{"compound": "Cl in place of one Si atom 5.6 Å below the Si-terminated ZrSi2(021) surface", "system": "axes c < a < b", "method": "RPBE on rescaled rev-vdW-DF2 geometries", "remark": "the same calculation in rev-vdW-DF2 missed its lab check on pure metals", "substitution energy ΔE_sub (Cl source: HCl gas minus 0.5 H₂, Si sink: solid Si) [eV]": 2.57}
{"compound": "an isolated pair of neutral Be and Ga atoms", "system": "lowest electronic state found, spin-unrestricted", "method": "scalar-relativistic Hartree-Fock", "remark": "unlike r2SCAN's", "net number of unpaired electrons at 0.6 Å": 3}
{"compound": "gas-phase dissociative electron attachment e⁻ + Ru(CNMe) → Ru + CNMe⁻ (as loosely held pieces)", "system": "CNMe: methyl isocyanide", "method": "r2SCAN-D4//ωB97X-D3(BJ)", "remark": "not checked against measurements; an atom's spin-orbit lowering may be too small", "0 K thermochemical threshold energy [eV]": 2.28}
{"compound": "gas-phase reaction CrF → Cr + F", "method": "ωB97M-V//PBE0-D3(BJ)", "BDE at 298 K [kJ/mol]": 482.7, "reaction free energy at 298 K and 1 bar [kJ/mol]": 455, "reaction free energy at 500 K and 1 bar [kJ/mol]": 435, "reaction free energy at 700 K and 1 bar [kJ/mol]": 415}
{"compound": "CCHCHCCCHC adsorbed on Ir(211)", "method": "r2SCAN+rVV10//rev-vdW-DF2", "remark": "the same calculation in rev-vdW-DF2 missed its lab check", "formation energy referenced to gas-phase CH₄ and H₂ [eV]": 8.17}
{"compound": "gas-phase reaction SnH3(hmds) → SnH2 + SiMe3(NHSiMe3)", "system": "hmds: bis(trimethylsilyl)amido", "method": "CCSD(T)//PBE0-D3(BJ)", "remark": "not checked against measurements", "enthalpy of activation, ΔH‡, at T = 298 K for one step [kJ/mol]": 191.7}
{"compound": "Ta₂AlC MAX phase", "space_group": "P6₃/mmc, No. 194", "system": "(11-20) single crystal, transport along [1-100], fully diffuse surface scattering (p = 0)", "method": "r2SCAN + a Boltzmann size-effect model", "remark": "not checked against measurements; its bulk resistivity comes from a calculation that missed its lab check", "ρ_film (5 nm, 295 K) [μΩ-cm]": 22.8, "ρ_film (10 nm, 295 K) [μΩ-cm]": 16.3, "ρ_film (20 nm, 295 K) [μΩ-cm]": 12.8}
{"compound": "amorphous In-Ga-Zn oxide (In:Ga:Zn = 1:1:2)", "system": "Zn atom (neighbours O at 1.90, 1.92, 2.02 and 2.15 Å; nearest metal Zn at 2.92 Å; 2.46 Å from the defect) at interstitial H (charge +1; as a hydroxyl; nearest metals Zn at 2.3 Å, Zn at 2.5 Å, Ga at 2.5 Å, In at 2.9 Å and Ga at 3.0 Å)", "method": "LAK ΔSCF on r2SCAN geometries", "remark": "not checked against measurements; a learned potential made the glass; without the cell's charged background, about 0.2 eV higher per unit of positive charge", "Zn 2p core-level binding energy shift relative to the Zn average in the defect-free film [eV]": 0.37}
{"compound": "HfCl₄···Si(OCH₃)(OSiH₃)₃ reactant complex on the gas-phase pathway to Hf(CH₃O)Cl₃ + SiCl(OSiH₃)₃", "system": "singlet; second reactant: a molecular model of a methoxy group; surface modeled: silica", "method": "ωB97X-D3(BJ)", "Si–Cl distance (bond formed in the reaction) [Å]": 3.50, "Mayer bond order of the Si–Cl bond formed in the reaction": 0.03}
{"compound": "the reaction Ru(CH2CHCH2)2(cod)* → Ru(CH2CHCH2)(cod)* + CH2CHCH2* on Ru(0001)", "system": "cod: 1,5-cyclooctadiene", "method": "RPBE//rev-vdW-DF2", "remark": "this method puts whole depositions too far uphill", "ΔrE for separately adsorbed species [eV]": -1.31}
{"compound": "dissociative (e,2e) reaction of gas-phase IrO₂Br leading to neutral IrOBr and the O⁺ ion", "method": "CCSD(T)//ωB97X-D3(BJ)", "remark": "not checked against measurements; some of this molecule's thresholds have a large triples correction; spin-contaminated", "0 K thermochemical threshold energy [eV]": 18.52}
{"compound": "electron-impact ion-pair formation from gas-phase BCl₂(OH) yielding BCl₂⁺ and OH⁻", "method": "CCSD(T)//ωB97X-D3(BJ)", "remark": "not checked against measurements", "0 K thermochemical threshold energy [eV]": 11.86}